DFT results

As on Si's site next to Zn on Si's site in diamond cubic Si (space group Fd-3m) (charge +1, spin 1, about C3v symmetry, nucleus: Si with 4 Si at 2.36 to 2.37 Å, 5.94 Å from the atom with the most spin, mean of 6 alike) was studied in DD-PBE0 on HSE06 geometries (remark: the ground state is unsure; probably depends on the cell's size), where its net spin on the atom (in its Voronoi cell) equals 0.030 electrons.
W on the Si site in 4H-SiC (4H polytype, charge +1, spin 1/2, on the quasi-cubic site of Si, about Cs symmetry, nucleus: Si with 4 C at 1.87 to 1.88 Å, 3.14 Å from the atom with the most spin, mean of 2 alike) was studied in r2SCAN on HSE06 geometries, where its net spin on the atom (in its Voronoi cell) equals 0.024 electrons.